First-principles data

ωB97X-D3(BJ) gives the abstraction reaction WO2Cl2 + GeH3 → WO2Cl + GeH3Cl in the gas phase a q_W (Hirshfeld, product 1) of 0.77 e, a length of the newly formed Ge–Cl bond in the second product of 2.15 Å, a Mayer bond order between the newly bonded Ge and Cl atoms in the second product of 1.01 and a Hirshfeld (stockholder) charge on the second product's Ge atom of 0.33 e. DD-PBE0 on HSE06 geometries gives Pt at the Al position in wurtzite aluminum nitride in P6_3mc, hexagonal (charge -2, spin 1/2, about C1 symmetry, nucleus: Al with 4 N at 1.80 to 1.91 Å, 3.0 Å from the atom with the most spin) (remark: the isotropic part lacks core polarization) an isotropic ²⁷Al HFCC of 18.8 MHz and an axial part b of the aluminum-27 hyperfine interaction (A∥ = A_iso + 2b) of 1.65 MHz. r2SCAN+rVV10 predicts that a C atom (in C2H5S; bonded to 2 H, C and S) of reacted EtSH (split into C2H5S (on Hf) and H (on O)) on bare amorphous HfO2 (coverage 0.84 per nm²) (remark: one small patch, and a learned potential made the glass; other products may be lower) has a r(C-H) of 1.09 Å, a C–C bond length of 1.52 Å, a r(C-S) of 1.84 Å and a z coordinate relative to the highest non-hydrogen atom of the slab without adsorbate of 1.4 Å. HSE06 on r2SCAN geometries gives an O atom (bonded to 2 In and 1 Ga; 3.28 Å from the defect) at an O vacancy with one H 3.2 Å away (charge -1; as H on metal; the missing O was bonded to 4 In; the metals nearest to the vacant site are In at 1.8 Å, In at 1.8 Å, In at 2.4 Å, In at 3.8 Å and In at 3.8 Å) in amorphous oxide of In and Ga in the atomic ratio 3:1 (remark: such values missed their lab check; a learned potential made the glass; metals trap two of the electrons, and in HSE06 such forms are almost never as stable as charge +1) a ¹⁷O quadrupole coupling C_Q (eQV_zz/h) of 5.18 MHz. DD-PBE0 on HSE06 geometries gives Ca at the Ga position in monoclinic gallium(III) oxide (charge 0, spin 1/2, on the Ga site with 6 O at a mean 2.00 Å, about C1 symmetry, nucleus: Ga with 4 O at 1.81 to 1.91 Å, 1.91 Å from the atom with the most spin) a CQ(⁶⁹Ga) of 37.5 MHz and a site spin magnetisation (Voronoi-cell integration) of -0.005 electrons. r2SCAN with a full core hole gives an O atom (neighbours Ga at 1.87 Å (which has 4 O), Zn at 2.19 Å (4 O), In at 2.31 Å (5 O), In at 2.35 Å (5 O); 2.79 Å from the defect) at an O vacancy (charge +2; the missing O was bonded to 3 In and 1 Zn; nearest metals In at 2.4 Å, In at 2.4 Å, In at 2.4 Å, Zn at 2.9 Å and In at 3.2 Å) in amorphous In-Ga-Zn oxide (In:Ga:Zn = 3:1:2) (1 eV broadening, energy scale calibrated to ZnO's measured peak) (remark: such values missed their lab check; a learned potential made the glass) an O K-edge absorption threshold (taken at a cross-section of 0.25 Mb) of 531.46 eV, a centroid energy of the O K-edge absorption spectrum between 528 and 548 eV of 538.46 eV, a 1st peak energy in O K-XANES (of 3 peaks) of 533.6 eV, an O K-edge absorption peak energy (2nd of 3 peaks) of 540.4 eV and an O K-edge XAS peak energy E_peak (3rd of 3) of 545.9 eV. transition-state theory on HSE06-D3(BJ)//r2SCAN+rVV10 predicts that the reaction SiH3CH3(g) → SiH2CH3* + H* (dissociative adsorption) at the two atoms of one dimer (bare Ge and bare Ge) on clean Si(001)-2×1, with its top two layers of Ge (2.36 nm² cell) (remark: r2SCAN+rVV10 missed its lab check on barriers; a lower path may exist) has a log10 r (r in s⁻¹ per free site), from the gas phase at 1 Torr and 400 °C of 0.8, a log10 r (r in s⁻¹ per free site), from the gas phase at 1 Torr and 600 °C of 1.2, a log10 r (r in s⁻¹ per free site), from the gas phase at 1 Torr and 800 °C of 1.5, a log10 r (r in s⁻¹ per free site), from the gas phase at 1 Torr and 1000 °C of 1.7, a log10[k(400 °C)/s⁻¹], starting from the adsorbed state of 7.2 and a log10[k(600 °C)/s⁻¹], starting from the adsorbed state of 8.3. r2SCAN gives a near-interface interstitial H atom in the Al2SiO5-on-GaN(0001) stack (2.8 Å into amorphous Al2SiO5 from interface 2, N face (000-1) of GaN against Al2SiO5, bonded to 1 O at charge +1 and to 1 Al at charge -1) (remark: one site in one model; one charge is only metastable; not converged with the cell's size; its depth differs with its charge; the same calculation in HSE06 missed its lab check) a +1/-1 CTL relative to the GaN VBM of 2.54 eV. LAK on r2SCAN geometries predicts that an O atom (of a hydroxyl; neighbours In at 2.19 Å (which has 5 O), In at 2.19 Å (6 O), In at 2.25 Å (5 O); H at 0.969 Å; 0.97 Å from the defect) at interstitial H (charge +1; as a hydroxyl; nearest metals In at 2.5 Å, In at 2.6 Å, In at 2.7 Å, Ga at 2.7 Å and Zn at 3.0 Å) in a-In–Ga–Zn–O with cation ratio In:Ga:Zn = 5:1:6 (remark: such values missed their lab check; a learned potential made the glass) has a ¹⁷O quadrupole coupling C_Q (eQV_zz/h) of -6.15 MHz and an EFG asymmetry parameter η of 0.37. r2SCAN+rVV10 predicts that the band of the bend of OH bonded to Si (mixed with the Si-O stretch of OH bonded to Si; motion of the slab's own bonds; the 2nd highest in wavenumber of 3 such; one mode per cell) at the reacting site before the step O-H* + O-Si(nPr)Cl2* → (O)2Si(nPr)Cl* + HCl (earlier: Si(nPr)Cl3 binds at O-H and loses Cl as HCl) on amorphous SiO2 slab bearing 4.1 OH per square nanometer of surface (cell area 1.5 nm²) (remark: not checked against measurements; one small patch, and a learned potential made the glass) has an infrared intensity I⊥ (per cell, field perpendicular to the surface plane) of 45 km/mol. optB88-vdW//rev-vdW-DF2 predicts that the reaction Si2Cl6* → SiCl2SiCl3* + Cl* on Si-terminated CoSi2(111) precovered with 0.7 iPr-dad per nm² (1.49 nm² cell, iPr-dad: 1,4-diisopropyl-1,4-diazabutadiene) (remark: the same calculation in rev-vdW-DF2 missed its lab check on clean surfaces' barriers) has a barrier height from the adsorbed reactant to the transition state of 0.89 eV and an ETS − E(gas-phase reactant) of -0.02 eV. HSE06 ΔSCF on r2SCAN+rVV10 geometries predicts that a C atom (bonded to H and 2 C) of intact adsorbed acetylacetone (enol) on hydroxyl-terminated alpha-Al2O3(0001) with 5.1 terminal and 5.1 bridging OH groups per square nanometer (coverage 0.73 × 10¹⁴ cm⁻²) (remark: not checked against measurements; a bond of the surface opens) has a C 1s BE shift (ref. C bound to H and 2 C in Hacac vapor) of 0.82 eV. harmonic transition-state theory on rev-vdW-DF2 predicts that the surface reaction MoF3(a) → MoF2(a) + F(a) on the Si termination of hexagonal MoSi2(10-11) (remark: this method missed its lab check on barriers; the surface itself rearranges; a bond is so stretched that an adsorbate may be little more than its pieces; the saddle has no imaginary mode on a rigid slab; the path may not begin at the reactant's pose) has a log10(k1/s⁻¹), forward step, T = 200 °C of 10.4, a log10(k1/s⁻¹), forward step, T = 300 °C of 10.8 and a log10(k1/s⁻¹), forward step, T = 400 °C of 11.0. transition-state theory on RPBE//r2SCAN+rVV10 gives the reaction GaCl2* → GaCl* + Cl* (decomposition of an adsorbed fragment; the group's Cl moves to a surface N atom that is two bonds from its site, and its Ga atom bonds to a surface Ga atom that is three or more bonds from its site) at two bonded surface atoms (Ga-H and N-GaCl2) on otherwise adsorbate-free GaN(10-10) surface (1.32 nm² surface cell) (remark: r2SCAN+rVV10 missed its lab check on barriers; a higher saddle may lie on the way; a spin crossing wasn't calculated; the surface rearranged as it relaxed) a log10 of k in 1/s for the activated step at a temperature of 700 °C of 0.4, a log10 of k in 1/s for the activated step at a temperature of 900 °C of 2.6 and a log10 of k in 1/s for the activated step at a temperature of 1100 °C of 4.2. HISS + one-dimensional multiphonon theory with HSE06 coupling predicts that Bi on Sn's site in rutile SnO2 in P42/mnm (net spin 1 μB at charge 0 and 0 μB at charge -1) (remark: near or past the s-wave limit, so it only shows fast capture; such values missed their lab check badly, and real capture can be far faster) has a σn (direct multiphonon, 300 K, q = 0) of 2e-13 cm². HSE06 ΔSCF predicts that a Si atom (bonded to 3 O at 1.63 to 1.65 Å and 1 Si at 2.38 Å; 2.2 Å from the defect's centre; 0.1 Å into the amorphous SiO2 from the interface) at a Si vacancy (charge 0; 2.0 Å into the Si0.75Ge0.25 from the interface) in a stack of SiO2/strained-Si0.75Ge0.25(001) (in-plane lattice constant of Si) (remark: atoms' shifts narrowly missed their lab check; one small model of the interface; the alloy is an ordered stand-in; atoms move off their sites; the frozen core made Si's shifts 12% too large in test molecules; includes this model's interface dipole) has a Si 2p CLS vs. the mean BE in the defect-free Si0.75Ge0.25 interior of 2.93 eV.